Simulation summary

## Sc4AgNi2Cd [R-3m], keeping the Sc4AgNi2Zn lattice
HSE06 results
DOS within ~0.2 eV of E_F: 0.547 states/eV per atom

## Mn2SiGe [P21], +1.6% biaxial strain in the (001) plane
HSE06 results
DOS within ~0.2 eV of E_F: 0.307 states/eV per atom
spin polarisation of the electronic states near the Fermi level: -18.12 %
largest local magnetic moment (spin contribution): 2.892 μ_B